Within MACE-MPA-0 (machine-learned potential), the P_Se defect (site 2 of 2) in ordered ScSe0.75S0.25 (space group Cmmm) (substituted fraction x = 1/12) is found to have a substitutional energy of -0.30 eV.